{"compound": "EuPt2Al2", "space_group": "I4/mmm, no. 139", "method": "r2SCAN", "largest atomic magnetic moment [μB]": 6.76, "μ_0M [T]": 0.00, "magnitude of the spin polarization at the Fermi level [%]": 0.0, "energy of the lowest non-ferromagnetic order relative to the ferromagnetic state [meV per magnetic atom]": -21}